Simulation summary

r²SCAN (our DFT code) gives O adsorbed on monolayer Al on Pt(111) under -0.5% strain a O adsorption energy at 1/4 ML of -4.77 eV and a O adsorption energy from 1/4 to 1/2 ML of -5.10 eV.
PET-MAD (a learned potential, unrelaxed) gives Sb for Si in the film (site 2, with 5 Ti, 2 Ge and 1 Si as neighbours) at a contact of amorphous Ti0.50(Si,Ge)0.50 on Si0.5Ge0.5, sample 22 a segregation energy from the bulk of -0.513 eV.
HSE06 with spin–orbit coupling gives As for Si in plane 1 (site 4, with 3 Ti and 3 Si as neighbours) at a contact of amorphous Ti0.50Si0.50 on Si, wide sample 1 a segregation energy from the bulk of -0.613 eV and a shift of the electron barrier of -0.0374 eV.
PET-MAD (a learned potential) predicts that O on Pt–Ir–Pt(111) under -2.5% strain has a O adsorption energy at 1/4 ML of -2.01 eV, a O adsorption energy from 1/4 to 1/2 ML of -1.25 eV, a O adsorption energy from 1/2 to 1 ML of 0.0729 eV and a upright O vibration at 1/4 ML of 482 cm⁻¹.
PET-MAD (a learned potential) gives a Σ13(320) grain boundary in Cu with C at interstitial site 1 and S at the roomy substitutional site a segregation energy per defect of -0.456 eV, a boundary energy of 0.197 J/m² and an excess volume of 1.34 Å.
r²SCAN gives Si0.5Ge0.5 contacted by an amorphous Ti0.50(Si,Ge)0.50 film incorporating boron on silicon site 2 (adjacent to 2 Ti, 3 Ge and 2 Si, sample 1) a volume added by the dopant of -7.37 Å³, an energy left once the dopant is taken out of 0.00080 eV and a volume change left once the dopant is taken out, in size of 0.31 Å³.
PET-MAD (a learned potential) predicts that the S-doped Mo Σ7(123) grain boundary (structure II, interstitial position 1) has a segregation energy per defect of -2.91 eV and an excess volume of 0.407 Å.
PET-MAD (a learned potential) predicts that a Σ3(111) grain boundary in Mo with O in hole 1 and S in hole 3 and its roomy atom taken out and S for its tight atom has a segregation energy per defect of -1.74 eV, a boundary energy of -2.21 J/m² and an excess volume of 2.56 Å.
a tunnelling model on r²SCAN (VASP, relaxed) predicts that C for Si in plane 3 (site 1, with 4 Si as neighbours) at a contact of amorphous Ti0.50Si0.50 on Si, wide sample 10 has a log10 of the contact resistivity in Ω cm² of -9.17.
a tunnelling model on HSE06 with spin–orbit coupling gives the Ga-on-Ge substitutional defect in the amorphous Ti0.62(Si,Ge)0.38 overlayer on Si0.5Ge0.5 (contact sample 1, site 10, neighbouring atoms: 8 Ti and 1 Si) a log10 of the contact resistivity in Ω cm² of -8.85.
r²SCAN (VASP, relaxed) gives Sb substituting for Si in plane 3 (site 1, 4 Si neighbors) at the a-Ti0.50Si0.50/Si interface, sample 17 a segregation energy from the bulk of -0.368 eV, a shift of the electron barrier of -0.428 eV and a volume added by the dopant of 9.23 Å³.
r²SCAN predicts that a Σ13(510) grain boundary in Cu (second structure) with substitutional C at the tight site has a segregation energy per defect of -0.958 eV, a boundary energy of 0.593 J/m², an excess volume of 0.417 Å and a specific resistance of 0.4048 fΩ m².